Computed values

formula & system & functional & E$_{el}$(quartet) − E$_{el}$(doublet) [eV] \\
\hline
gaseous PdF(acac)⁺ & doublet, cation of: (acetylacetonato)fluoropalladium & PBE0-D3(BJ)//ωB97X-D3(BJ) & 0.47 \\